WMoSi4 (P4/mmm, No. 123), neutral Si monovacancy (V_{Si}) (next to 1 Mo, 5 Si and 4 W), relative to the pure elements, supercell of 24 atoms | DFT-r2SCAN (remark: doubtful: it includes the strain energy of another functional's geometry) | E_f: 2.92 eV
chalcopyrite CuGaSe2 (I-42d, No. 122), neutral Cu monovacancy (V_{Cu}), relative to the pure elements, supercell of 32 atoms | MACE-MPA-0 (machine-learned potential) | E_f: 0.20 eV